First-principles data

cerium iron oxide Ce2FeO4 (space group I4/mmm) / DFT-r2SCAN / density of states within about 0.2 eV of the Fermi level: 1.210 states/eV per atom / spin polarisation near the Fermi level: 59.62 % / largest spin moment on one atom: 3.284 μB
iridium rhodium silicide IrRhSi2 (space group P2_1/m) / AM05 (remark: doubtful: the average over energy may be far from the value at the Fermi level itself, and can even change the other way) / density of states within about 0.2 eV of the Fermi level: 0.346 states/eV per atom
MnB4 (manganese tetraboride) (space group Immm), [001], [100] shear strain component = +1.5% / DFT-r2SCAN / density of states within about 0.2 eV of the Fermi level: 0.099 states/eV per atom / spin polarisation near the Fermi level: -21.25 % / largest spin moment on one atom: 0.716 μB / energy relative to the unstrained cell: 1.272 meV/atom / shear stress: 3.729 GPa
hexagonal Ti3Sn / vdW-DF3-opt1 / density of states within about 0.2 eV of the Fermi level: 1.107 states/eV per atom